DFT results

Formula & Case & Functional & Remark & E − 0.5 E(perovskite SrTiO₃) − 0.5 E(perovskite SrZrO₃) [meV per formula unit] \\
\hline
(110) SrTiO₃/SrZrO₃ perovskite SL & 2 and 2 cation planes in turn, stress-free & DFT (PBEsol) & not checked against measurements & 77.7 \\